DFT results

Task: estimate the r2SCAN meta-GGA result for an O atom (bonded to 4 In; 2.98 Å from the defect) at interstitial H (charge -1; as H on metal; nearest metals In at 1.8 Å, In at 2.1 Å, In at 2.8 Å, In at 3.1 Å and In at 3.2 Å) in amorphous In-Zn oxide (In:Zn = 5:1) (remark: not checked against measurements; a learned potential made the glass; usually not the lowest form at this charge; without the cell's charged background, about 0.2 eV higher per unit of positive charge; with the core hole its sign may differ).
Answer: initial-state O 1s binding-energy shift (relative to its element's mean in the defect-free film) -0.16 eV and initial-state O 1s binding-energy shift (relative to the same atom without the defect) -0.06 eV

Task: estimate the r2SCAN meta-GGA result for an O atom (bonded to 4 Zn; 3.94 Å from the defect) at an O vacancy (charge +2; the missing O was bonded to 1 Ga and 3 Zn; nearest metals Zn at 2.3 Å, Zn at 2.4 Å, Zn at 2.7 Å, Ga at 3.0 Å and Ga at 3.5 Å) in Ga-Zn-O in the amorphous phase (Ga:Zn at. ratio 1:2) (remark: not checked against measurements; a learned potential made the glass; without the cell's charged background, about 0.2 eV higher per unit of positive charge; with the core hole its sign may differ).
Answer: initial-state O 1s binding-energy shift (relative to its element's mean in the defect-free film) -0.42 eV and initial-state O 1s binding-energy shift (relative to the same atom without the defect) -0.28 eV

Q: What does r2SCAN meta-GGA give for an O atom (bonded to 2 In and 2 Ga; 3.94 Å from the defect) at interstitial H (charge +1; as a hydroxyl; nearest metals In at 2.3 Å, Ga at 2.4 Å, Ga at 2.7 Å, In at 3.0 Å and In at 3.2 Å) in In-Ga-O in the amorphous phase (In:Ga at. ratio 2:1) (remark: not checked against measurements; a learned potential made the glass; without the cell's charged background, about 0.2 eV higher per unit of positive charge; with the core hole its sign may differ)?
A: The initial-state O 1s binding-energy shift (relative to its element's mean in the defect-free film) is -0.01 eV and the initial-state O 1s binding-energy shift (relative to the same atom without the defect) is -0.02 eV.

Task: estimate the r2SCAN meta-GGA result for an O atom (bonded to 3 In and 1 Ga; 3.28 Å from the defect) at an O vacancy (charge 0; the missing O was bonded to 1 In and 2 Ga; nearest metals Ga at 1.5 Å, In at 1.9 Å, Ga at 2.4 Å, In at 3.2 Å and Ga at 3.6 Å) in In-Ga-O in the amorphous phase (In:Ga at. ratio 1:2) (remark: not checked against measurements; a learned potential made the glass; with the core hole its sign may differ).
Answer: initial-state O 1s binding-energy shift (relative to its element's mean in the defect-free film) 0.55 eV and initial-state O 1s binding-energy shift (relative to the same atom without the defect) -0.19 eV

Q: What does r2SCAN meta-GGA give for an O atom (bonded to 4 Zn; 3.39 Å from the defect) at interstitial H (charge +1; as a hydroxyl; nearest metals Zn at 2.3 Å, Zn at 2.4 Å, Ga at 2.8 Å, Zn at 3.1 Å and Ga at 3.2 Å) in amorphous In-Ga-Zn oxide (In:Ga:Zn = 1:1:2) (remark: not checked against measurements; a learned potential made the glass; without the cell's charged background, about 0.2 eV higher per unit of positive charge; with the core hole its sign may differ)?
A: The initial-state O 1s binding-energy shift (relative to its element's mean in the defect-free film) is 0.03 eV and the initial-state O 1s binding-energy shift (relative to the same atom without the defect) is 0.17 eV.

Q: What does r2SCAN meta-GGA give for an O atom (bonded to 2 Ga and 1 Zn; 2.77 Å from the defect) at an O vacancy holding two H (charge 0; as two H on metals; the missing O was bonded to 2 Ga and 1 Zn; nearest metals Ga at 2.0 Å, Zn at 2.0 Å, Ga at 2.3 Å, Ga at 3.2 Å and Ga at 3.2 Å) in Ga-Zn-O in the amorphous phase (Ga:Zn at. ratio 2:1) (remark: not checked against measurements; a learned potential made the glass; with the core hole its sign may differ)?
A: The initial-state O 1s binding-energy shift (relative to its element's mean in the defect-free film) is 0.12 eV and the initial-state O 1s binding-energy shift (relative to the same atom without the defect) is 0.15 eV.

Task: estimate the r2SCAN meta-GGA result for an O atom (bonded to 3 In and 1 Ga; 3.37 Å from the defect) at an O vacancy with one H 3.6 Å away (charge -1; as H on metal; the missing O was bonded to 3 In and 1 Zn; the metals nearest to the vacant site are In at 1.7 Å, In at 2.0 Å, In at 2.3 Å, In at 3.5 Å and In at 3.9 Å) in amorphous In-Ga-Zn oxide (In:Ga:Zn = 10:1:1) (remark: not checked against measurements; a learned potential made the glass; it may ionize in a larger cell; metals trap two of the electrons, and in HSE06 such forms are almost never as stable as charge +1; without the cell's charged background, about 0.2 eV higher per unit of positive charge; with the core hole its sign may differ).
Answer: initial-state O 1s binding-energy shift (relative to its element's mean in the defect-free film) 0.34 eV and initial-state O 1s binding-energy shift (relative to the same atom without the defect) 0.03 eV

Task: estimate the r2SCAN meta-GGA result for an O atom (bonded to 3 In and 1 Ga; 2.88 Å from the defect) at an O vacancy holding two H (charge 0; as two H on metals; the missing O was bonded to 1 In and 2 Ga; nearest metals Ga at 2.1 Å, In at 2.1 Å, Ga at 2.4 Å, Ga at 3.2 Å and In at 3.7 Å) in amorphous mixed oxide of indium, gallium and zinc in the atomic proportions 3:2:1 (remark: not checked against measurements; a learned potential made the glass; with the core hole its sign may differ).
Answer: initial-state O 1s binding-energy shift (relative to its element's mean in the defect-free film) 0.58 eV and initial-state O 1s binding-energy shift (relative to the same atom without the defect) 0.00 eV

Task: estimate the r2SCAN meta-GGA result for an O atom (bonded to 2 In and 1 Ga; 3.22 Å from the defect) at an O vacancy (charge 0; the missing O was bonded to 1 In and 2 Ga; nearest metals Ga at 1.5 Å, In at 1.9 Å, Ga at 2.4 Å, Ga at 3.3 Å and Ga at 3.7 Å) in amorphous mixed oxide of indium, gallium and zinc in the atomic proportions 2:3:1 (remark: not checked against measurements; a learned potential made the glass; with the core hole its sign may differ).
Answer: initial-state O 1s binding-energy shift (relative to its element's mean in the defect-free film) -0.33 eV and initial-state O 1s binding-energy shift (relative to the same atom without the defect) -0.04 eV

Task: estimate the r2SCAN meta-GGA result for an O atom (bonded to 2 Ga and 2 Zn; 3.99 Å from the defect) at interstitial H (charge +1; as a hydroxyl; nearest metals Ga at 2.4 Å, Ga at 2.5 Å, Ga at 2.9 Å, Ga at 3.0 Å and Ga at 3.0 Å) in amorphous Ga-Zn oxide (Ga:Zn = 5:1) (remark: not checked against measurements; a learned potential made the glass; without the cell's charged background, about 0.2 eV higher per unit of positive charge; with the core hole its sign may differ).
Answer: initial-state O 1s binding-energy shift (relative to its element's mean in the defect-free film) 0.55 eV and initial-state O 1s binding-energy shift (relative to the same atom without the defect) 0.43 eV

Q: What does r2SCAN meta-GGA give for an O atom (bonded to 1 In and 3 Zn; 2.96 Å from the defect) at an O vacancy holding one H (charge +1; as H on metal; the missing O was bonded to 4 Zn; nearest metals Zn at 1.9 Å, Zn at 2.0 Å, Zn at 2.1 Å, Zn at 2.7 Å and Zn at 3.4 Å) in In-Zn-O in the amorphous phase (In:Zn at. ratio 1:3) (remark: not checked against measurements; a learned potential made the glass; without the cell's charged background, about 0.2 eV higher per unit of positive charge; with the core hole its sign may differ)?
A: The initial-state O 1s binding-energy shift (relative to its element's mean in the defect-free film) is 0.59 eV and the initial-state O 1s binding-energy shift (relative to the same atom without the defect) is 0.15 eV.

Task: estimate the r2SCAN meta-GGA result for an O atom (bonded to 4 Zn; 3.05 Å from the defect) at an O vacancy with two H 4.1 and 4.2 Å away (charge 0; as two H on metals; the missing O was bonded to 4 In; the metals nearest to the vacant site are In at 2.3 Å, In at 2.6 Å, In at 2.6 Å, In at 2.8 Å and Zn at 3.0 Å) in In-Zn-O in the amorphous phase (In:Zn at. ratio 1:2) (remark: not checked against measurements; a learned potential made the glass; with the core hole its sign may differ).
Answer: initial-state O 1s binding-energy shift (relative to its element's mean in the defect-free film) -0.15 eV and initial-state O 1s binding-energy shift (relative to the same atom without the defect) -0.33 eV

Q: What does r2SCAN meta-GGA give for an O atom (bonded to 3 Ga; 3.84 Å from the defect) at interstitial H (charge -1; as H on metal; nearest metals Ga at 1.5 Å, Ga at 2.5 Å, Ga at 2.8 Å, Ga at 3.0 Å and Ga at 3.2 Å) in Ga2O3 (amorphous) (remark: not checked against measurements; a learned potential made the glass; usually not the lowest form at this charge; includes a lasting rearrangement of the glass; without the cell's charged background, about 0.2 eV higher per unit of positive charge; with the core hole its sign may differ)?
A: The initial-state O 1s binding-energy shift (relative to its element's mean in the defect-free film) is 0.37 eV and the initial-state O 1s binding-energy shift (relative to the same atom without the defect) is -0.35 eV.

Task: estimate the r2SCAN meta-GGA result for an O atom (bonded to 2 In and 1 Zn; 3.60 Å from the defect) at interstitial H (charge -1; as a hydroxyl; nearest metals In at 2.5 Å, In at 2.5 Å, Zn at 2.5 Å, In at 2.8 Å and In at 3.0 Å) in amorphous mixed oxide of indium, gallium and zinc in the atomic proportions 4:1:1 (remark: not checked against measurements; a learned potential made the glass; metals trap two of the electrons, and in HSE06 such forms are almost never as stable as charge +1; includes a lasting rearrangement of the glass; without the cell's charged background, about 0.2 eV higher per unit of positive charge; with the core hole its sign may differ).
Answer: initial-state O 1s binding-energy shift (relative to its element's mean in the defect-free film) -0.27 eV and initial-state O 1s binding-energy shift (relative to the same atom without the defect) 0.04 eV

Q: What does r2SCAN meta-GGA give for an O atom (bonded to 1 Ga and 2 Zn; 3.17 Å from the defect) at interstitial H (charge -1; as H on metal; nearest metals Zn at 1.6 Å, Zn at 1.9 Å, Zn at 2.7 Å, Ga at 2.9 Å and Zn at 3.3 Å) in amorphous In-Ga-Zn oxide (In:Ga:Zn = 1:3:6) (remark: not checked against measurements; a learned potential made the glass; usually not the lowest form at this charge; includes a lasting rearrangement of the glass; without the cell's charged background, about 0.2 eV higher per unit of positive charge; with the core hole its sign may differ)?
A: The initial-state O 1s binding-energy shift (relative to its element's mean in the defect-free film) is -0.39 eV and the initial-state O 1s binding-energy shift (relative to the same atom without the defect) is -0.01 eV.

Q: What does r2SCAN meta-GGA give for an O atom (bonded to 3 In and 1 Zn; 3.45 Å from the defect) at interstitial H (charge +1; as a hydroxyl; nearest metals In at 2.7 Å, In at 2.8 Å, Zn at 2.8 Å, Zn at 2.8 Å and Ga at 3.1 Å) in amorphous mixed oxide of indium, gallium and zinc in the atomic proportions 2:1:3 (remark: not checked against measurements; a learned potential made the glass; includes a lasting rearrangement of the glass; without the cell's charged background, about 0.2 eV higher per unit of positive charge; with the core hole its sign may differ)?
A: The initial-state O 1s binding-energy shift (relative to its element's mean in the defect-free film) is 0.28 eV and the initial-state O 1s binding-energy shift (relative to the same atom without the defect) is 0.02 eV.